Computed values

formula	space group	case	method	remark	result
the gas-phase protolysis WOCl4 + N2H4 → WO(NH2NH)Cl3 + HCl	-	-	CCSD(T)//ωB97X-D3(BJ)	the same calculation in ωB97M-V missed its lab check on transition metals' reaction enthalpies	ΔH of reaction at 298 K -39.6 kJ/mol
aqueous-phase reaction between HF and S(GeH3)(GeH2OH) forming GeH2F(OH) and SH(GeH3)	-	solutes in molecular (undissociated) form, 1 M in pure water, implicit solvation only	r2SCAN-D4/SMD//B3LYP-D4	checked against only a few measurements; the continuum hydrates HF too weakly	Gibbs free energy of reaction at 25 °C -22.8 kJ/mol
GaSb	-	Zn_i	r2SCAN+rVV10 with HSE06 band edges	an unsure finite-size correction; a lower state may be missing	E_ZPL (electron capture, initial charge +2) 0.68 eV; reorganisation energy λ for electron capture by a centre of charge +2 0.62 eV; average phonon energy ⟨ħω⟩ for electron trapping at a defect of charge +2 7 meV; lower bound on the Huang–Rhys factor S for electron capture in charge state +2 88.2; classical activation energy for non-radiative electron capture by a centre of charge +2 0.00 eV
Si(110) with H termination away from the reaction site	-	reaction Cl* + H* → HCl(g) (recombinative desorption) at two bonded surface atoms (Si-Cl and Ge-H), in-plane supercell area 1.25 nm²	transition-state theory on r2SCAN+rVV10	this method missed its lab check on barriers; the products lie above the transition state	log10[k(400 °C)/s⁻¹] -4.5; log10[k(600 °C)/s⁻¹] -0.3; log10[k(800 °C)/s⁻¹] 2.3; log10[k(1000 °C)/s⁻¹] 4.1
SiHBr2* → SiBr2* + H* on the Si-terminated NbSi2(10-12) surface	-	-	harmonic transition-state theory on optB88-vdW//rev-vdW-DF2	the same calculation in rev-vdW-DF2 missed its lab check on barriers	log₁₀ of the forward rate constant kf (s⁻¹) at 200 °C 10.9; log₁₀ of the forward rate constant kf (s⁻¹) at 300 °C 11.3; log₁₀ of the forward rate constant kf (s⁻¹) at 400 °C 11.6; log10 kb (s⁻¹ per site, unit coverages) at 300 °C 8.9
unimolecular decomposition of SiClI2(g) to SiClI(g) and I(g)	-	-	CCSD(T)//ωB97X-D3(BJ)	not checked against measurements	BDE at 0 K 1.39 eV
reaction Ir(MeCp)(chd)(g) + 3/16 chd(g) → Ir(s) + cyclo[C(CH2)CHCHCHCH](g) + C6H6(g) + 9/8 CH4(g)	-	chd: 1,3-cyclohexadiene	RPBE//rev-vdW-DF2	this method missed its lab check, putting depositions too far uphill	electronic contribution to the reaction energy -0.95 eV; reaction Gibbs energy at 200 °C with all gaseous species at partial pressures of 1 bar -2.54 eV; reaction Gibbs energy at 300 °C with all gaseous species at partial pressures of 1 bar -2.84 eV; reaction Gibbs energy at 400 °C with all gaseous species at partial pressures of 1 bar -3.14 eV
W(110) with adsorbed CH3CHO	-	-	RPBE//rev-vdW-DF2	the same calculation in rev-vdW-DF2 missed its lab check	surface binding energy of the adsorbate, Eb (negative if bound) -1.23 eV; ΔEf (vs. CH4(g), H2O(g), H2(g)) 1.47 eV
bare W(110) vs. methylated a-SiO2 as a SiOCH model (2.8 nm⁻² Si-CH3, 1.4 nm⁻² OH)	-	initial uptake of WCl5 with no inhibitor, precursor pressure of 10 Pa	transition-state theory on optB88-vdW//r2SCAN+rVV10 (no better than guessing on published processes)	r2SCAN+rVV10 missed its lab check on sticking probabilities; first steps on ideal surfaces, not a film's selectivity; one patch of a glass that a learned potential made; the slab may have a lower form; this approach missed its lab check on selectivity; uptake on W(110) may be too high	log10[uptake rate on W(110) / uptake rate on SiOCH] at 250 °C 1.5; log10[uptake rate on W(110) / uptake rate on SiOCH] at 400 °C 2.3; log10[uptake rate on W(110) / uptake rate on SiOCH] at 550 °C 2.7
clean (100) surface of TiN	-	reaction [CHO2]* + Ru(tmm)(CO)3 → [CHO2]Ru(tmm)(CO)2* + CO (Ru(tmm)(CO)3 = tricarbonyl(trimethylenemethane)ruthenium) at a full inhibitor layer of HCOOH (bound by HCOOH → CHO2* + ½ H2; 5.6 per nm²), less one molecule per cell,, in-plane cell area 1.78 nm²	rev-vdW-DF2//r2SCAN+rVV10	not checked against measurements	ETS − E(separated reactants) 1.12 eV; activation barrier relative to the adsorbed state 1.96 eV; ΔE, separated reactants → adsorbed products 0.80 eV; reaction energy including product desorption, relative to the separated reactants 1.30 eV
sublimation 1/2 Al2(dmae)2Cl4(s) → AlC4Cl2H10NO(g)	-	molecular solid in P21/c, primitive cell of 2 formula units, assumed to pack like the corresponding gallium compound	rev-vdW-DF2	this method missed its lab check on differences between like compounds; probably too high, as the crystal has no thermal expansion or disorder	molar sublimation entropy Δ_subS_m(298 K, 1 bar) 209 J/(mol K)
Al(CH2CHCH2)(CH3)/IrAl(110) with mixed Al/Ir termination	-	-	rev-vdW-DF2	this method missed its lab check	formation energy referenced to solid Al and gas-phase CH4 and H2 1.20 eV
gaseous SiH(OH)	-	name: hydrido(hydroxo)silicon	ωB97M-V//ωB97X-D3(BJ)	-	energy change on structural relaxation of the cation after vertical ionization -0.33 eV; anion energy change on optimisation from the neutral molecule's geometry -0.09 eV
Mo cluster with 6 atoms on Pt(111)	-	most stable flat-lying geometry	r2SCAN+rVV10	the program warned about an electronic state	minimum Mo-Mo interatomic distance in the cluster 2.21 angstrom; minimum distance to surface Pt atoms 2.53 angstrom; qB(cluster) 2.93 e; cluster-projected net spin moment, Hirshfeld scheme 0.8 Bohr magnetons; metal–support adhesion energy of the whole cluster, with the free cluster held in its adsorbed shape (positive if bound) 17.88 eV
an extra O atom in amorphous Ta50C25N25	-	mean over cells, at the highest saddle of the easiest endless path	r2SCAN meta-GGA	a learned potential made the glass	distance from O to the nearest host atom 1.97 Å; coordination number of O 3
AlH2(N(CH3)2)* decomposition to AlH2* and N(CH3)2* on the aluminum-terminated (110) surface of Al3Ti	-	-	harmonic transition-state theory on r2SCAN+rVV10//rev-vdW-DF2	the same calculation in rev-vdW-DF2 missed its lab check on barriers	log₁₀ of the forward rate constant kf (s⁻¹) at 200 °C 3.6; log₁₀ of the forward rate constant kf (s⁻¹) at 300 °C 5.3; log₁₀ of the forward rate constant kf (s⁻¹) at 400 °C 6.5; log10 kb (s⁻¹ per site, unit coverages) at 300 °C 7.6; log10 of the reactive sticking probability at 300 °C 0.0
magnesium-doped tetragonal HfO2 (space group P42/nmc) with Mg on 3.12% of its cation sites and compensating vacancies on 1.56% of its O sites	-	on a (001) polar-phase template at +1% epitaxial strain, in its own energetically favored orientation, one Hf31MgO63 quasirandom configuration	r2SCAN meta-GGA	not checked against measurements; the tetragonal cell is distorted, and is tetragonal only on average	short lattice constant of the pseudocubic cell 5.051 angstrom; intermediate pseudo-cubic cell parameter 5.078 angstrom; longest pseudocubic lattice parameter 5.291 angstrom
gas-phase dissociative electron attachment e⁻ + C3H8 → iPr⁻ + H	-	parent molecule: propane	CCSD(T)//ωB97X-D3(BJ)	not checked against measurements	thermochemical threshold at 0 K 4.38 eV
B–O bond scission by HF(aq) in the B(OH)F-OSi(OH)3 cluster model of borosilicate glass	-	3 extra explicit H2O, [etchant] = 1 M, associative alternative to the lowest pathway found	ωB97M-V/C-PCM//B3LYP-D4	this method missed its lab check	effective activation Gibbs energy at 25 °C (maximum rise above the lowest preceding minimum, reactants included) 47.5 kJ/mol
second intermediate in the aqueous cleavage of the Si-O bond of Si(CH(CH3)2)(OH)2-OSiH3 (a cluster model of a low-k film or a silane's monolayer) by HF	-	3 further explicit waters, etchant at 1 mol/L, associative path; at this point: adduct	B3LYP-D4/C-PCM	-	length of the Si–O bond to the leaving group 2.011 angstrom; new Si–F bond length 1.701 angstrom; ∠(new ligand–central atom–leaving group) 172 °
partially F-substituted Si(110):H (one H per top Si atom, 7.2 H nm⁻² exchanged for F)	-	reaction H(surface) + HF(g) → F(surface) + H2(g), 1.25 nm² slab cell	HSE06//r2SCAN+rVV10	r2SCAN+rVV10 missed its lab check on metals	cumulative average reaction energy up to this coverage, starting from zero -0.77 eV; interval-averaged reaction energy (coverage from 4.8/nm² to the current coverage) -0.69 eV
homogeneous gas reaction in which HfI4 and AlH3 swap ligands to yield HfHI3 and AlH2I	-	-	r2SCAN-D4//ωB97X-D3(BJ)	not checked against measurements	ΔH of reaction at 298 K 38.3 kJ/mol
wurtzite AlN with Be on 16.7% of the cation sites and Hf on 16.7% of the cation sites	-	stress-free, one quasi-random Al32Be8Hf8N48 cell, lowest unconstrained path found for polarization reversal in 48 formula units	HSE06 on r2SCAN+rVV10 geometries	not checked against measurements	transition-state energy for polarization switching, relative to the initial polar state 37.3 meV per formula unit
isolated neutral H–Rh atom pair	-	energies in the center-of-mass system, collision at zero impact parameter, lowest state found	scalar-relativistic CCSD(T)	not checked against measurements	distance of closest approach at 1000 eV 0.1903 angstrom; distance of closest approach at 3000 eV 0.1021 angstrom
monoclinic HfO2	-	H_i-F_i complex, charge 0, C1 symmetry, local vibrational mode: the highest of 2, mainly a stretch of O-H	HSE06 at r2SCAN's lattice	-	harmonic vibrational frequency 3670 cm^-1
one Sn atom on a free-standing pristine NbS2 monolayer with the trigonal prismatic 1H structure	-	-	rev-vdW-DF2	the same calculation in r2SCAN+rVV10 missed its lab check	E_bind at the most favourable binding site, free-atom reference, positive when bound 4.25 eV; transition-state energy for penetration relative to the free atom 1.12 eV; energy of the Sn atom at its global minimum site, bulk Sn as reference -0.96 eV; formation energy of the pass-through transition state, referenced to bulk Sn 4.41 eV
Mo(CO)3* on the Si-terminated hexagonal MoSi2(10-11) surface	-	-	rev-vdW-DF2	-	smallest bond length between Mo of the adsorbate and Si of the surface 2.53 angstrom; d_min(Mo_ads-Mo_surf) 3.07 angstrom; maximum Mo-C bond length within the adsorbate 2.02 angstrom; maximum C-O bond length within the adsorbate 1.16 angstrom
gaseous SnMeBr2	-	name: dibromo(methyl)tin	binary-encounter-Bethe (BEB) theory on Hartree-Fock orbitals with an ωB97M-V threshold	not checked against measurements	peak total electron-impact ionisation cross-section 14.7 Å²; electron energy at the peak of the ionisation cross section 61 eV
BN	F-43m	Cl on N's site	r2SCAN with HSE06 band edges	an unsure finite-size correction; the host's gap may be too narrow	(2+/+) defect level above the top of the valence band 4.54 eV; (2+/+) defect level below the bottom of the conduction band 1.25 eV
Cu2O	Pn-3m, No. 224	Cd_Cu	r2SCAN with HSE06 band edges	this method missed its lab check on levels	zero-phonon line energy E_ZPL for capture of a hole by the defect with charge 0 1.25 eV; Franck–Condon shift for hole capture at charge 0 0.15 eV; mean phonon energy ħω for hole capture at q = 0 32 meV; classical barrier for nonradiative hole capture in charge state 0 2.00 eV; emission FWHM at 300 K for hole capture in charge state 0 0.22 eV
perovskite SrTiO3 with 4 Sr replaced by Ca in a supercell of 8 formula units	-	single SQS, (001) film under -1% biaxial strain, space group Pm, pseudocubic axes a ≤ b	r2SCAN+rVV10	not checked against measurements; the perovskite cell's tilts and polarity may come from its cation order; for one orientation of the dopants; omits the quantum motion that keeps real SrTiO3 non-polar; includes local shifts around the defects	mean Ti polar displacement ⟨ua⟩ 0.000 angstrom; mean Ti polar displacement ⟨ub⟩ 0.005 angstrom; average c-axis polar displacement of titanium atoms 0.102 angstrom
the gas-phase dissociation Te(OH)(OEt) → Te(OH) + OEt	-	-	CCSD(T)//ωB97X-D3(BJ)	not checked against measurements; a structure keeps a stray imaginary mode	BDE at 0 K 2.46 eV